Calculated properties

| Crystal | Space group | System | Functional | Remark | Result | lab value |
|---|---|---|---|---|---|---|
| CrO₂Sb₂Te₃ | No. 139 | - | AM05 | - | magnetic moment 0.36 μ_B/atom | - |
| Br₄CsI₂KTe | No. 119 | - | GGA-PBEsol | - | formation energy -1.13 eV atom⁻¹ | - |
| Li2MgCdN2 | R3m | - | GGA-PBEsol | - | lowest optical-branch frequency at the BZ center (negative for an imaginary mode) 160.5 1/cm; Tr(κL)/3 at 300 K 3.745 W m-1 K-1; basal-plane (⊥ c) lattice thermal conductivity at T = 300 K 3.662 W m-1 K-1; lattice thermal conductivity parallel to c (300 K) 3.912 W m-1 K-1; directionally averaged lattice thermal conductivity at 300 K without isotope scattering 3.852 W m-1 K-1 | - |
| intermetallic ZrRuFePb | No. 216 | - | SevenNet-0 (machine-learned potential) | - | polycrystalline P-wave velocity 4.016 km/s; transverse elastic wave velocity in the polycrystal 1.239 km/s; Debye temperature derived from elastic moduli 163.4 K | - |
| chalcopyrite AlCuTe₂ | - | - | TM | - | volume per atom 26.7 Å3/atom | - |
| intermetallic Nb₂Ni | No. 140 | - | GGA-PBEsol | - | elastic stiffness constant C33 332.6 GPa; elastic stiffness constant C44 67.59 GPa; Hill-averaged Poisson ratio 0.358; polycrystalline P-wave velocity 5.768 km/s; transverse elastic wave velocity in the polycrystal 2.714 km/s; Debye temperature derived from elastic moduli 366.8 K | - |
| β-O₃W | No. 60 | under 6 GPa | r²SCAN | without LO-TO splitting | highest-frequency Γ mode without LO–TO splitting 1088 1/cm | - |
| LaNiSn | P63/mmc | - | HSE06 | - | formation energy -0.62 eV atom⁻¹ | - |
| intermetallic IrRhPt₁₀ | No. 139 | - | GGA-PBEsol | - | lowest optical-branch frequency at the BZ center (negative for an imaginary mode) 52.64 1/cm | - |
| Al₆CoIr₂NbTi₂ | No. 38 | - | LDA | doubtful: it includes the strain energy of another functional's geometry | formation energy -0.62 eV atom⁻¹ | - |
| Y₂ScInN₄ (yttrium scandium indium nitride) | No. 99 | biaxially strained by +1% in the (001) plane | r²SCAN | - | E_strain 2.487 meV per atom; avg. in-plane stress (+ = tension) 3.139 GPa | - |
| Mg₂AgGaSe₄ (magnesium silver gallium selenide) | No. 121 | - | r²SCAN | without LO-TO splitting | highest-frequency Γ mode without LO–TO splitting 282 1/cm | - |
| Ba₂PbS₃ (barium lead sulfide) | No. 164 | - | GGA-PBEsol | - | average electron effective mass 0.34 m_0 | - |
| Sc3VO4Br4 | Fmm2 | at 6 GPa | r2SCAN+D3(BJ)-ATM | - | magnetic moment 0.17 μ_B/atom | - |
| AlGa₂P₂Sb | No. 8 | biaxially strained by -1% in the (100) plane | LDA | - | E_strain 2.241 meV per atom; avg. in-plane stress (+ = tension) -1.646 GPa | - |
| shirokshinite (F₂KMg₂NaO₁₀Si₄) | - | -4.5% strain applied along the [100] axis | HSEsol | - | theoretical minimum direct band gap 7.159 eV | - |
| CsMg₄P₃ (cesium magnesium phosphide) | No. 123 | - | r²SCAN | - | theoretical Eg 1.75 eV | - |
| ScAu3Al2 | P4/mmm | - | PET-MAD-S 1.6 (machine-learned potential) | - | VRH shear modulus G 24.24 GPa; VRH Young's modulus 67.80 GPa; elastic stiffness constant C11 121.5 GPa; elastic stiffness constant C12 100.5 GPa; elastic stiffness constant C13 98.33 GPa; elastic stiffness constant C33 179.9 GPa | - |
| Ba2TiTaO6 | P4/mmm | on the lattice of Ba2ZrTaO6 | PBEsol+U | - | density of states within about 0.2 eV of the Fermi energy 0.252 states/eV per atom | - |
| O₈SiSn₆ | No. 216 | +3.38% shear deformation between [110] and [001] | r2SCAN+D3(BJ)-ATM | - | relative permittivity εr (electronic contribution, averaged over directions) 4.936 | - |
| In5Al3N8 | Cm | - | r²SCAN | - | lattice parameter along the a axis 22.06 Å; length of lattice vector b 3.347 Å; unit-cell edge length c 5.852 Å; crystallographic density Dx 5.919 g/cc; avg. NN distance rNN 1.987 Å; cell angle beta (conventional cell) 95.11 ° | - |
| MgO (magnesium oxide) | No. 225 | - | r²SCAN | - | lattice parameter along the a axis 4.204 Å; crystallographic density Dx 3.602 g/cc; avg. NN distance rNN 2.102 Å; shortest bond length from Mg to its first coordination sphere 2.102 Å; distance from magnesium to the furthest atom in its first coordination sphere 2.102 Å | a = 4.2 Å (fcc), density 3.58 g/cm³ (periclase, 298 K) |
| InGaAlAs3 | P3m1 | +3% uniaxial strain along [0001], other dimensions held | HSE06 | - | theoretical Eg 0.78 eV | - |
| MnSe (manganese selenide) | No. 36 | - | PBEsol+U | - | magnetic moment 0.00 μ_B/atom | - |